At the LDA level, BaCdOSe (space group #186) (+1.5% biaxial strain in the (0001) plane, other dimensions held) (remark: without LO-TO splitting) shows a highest phonon wavenumber at q = 0 (without LO–TO splitting) of 509 1/cm.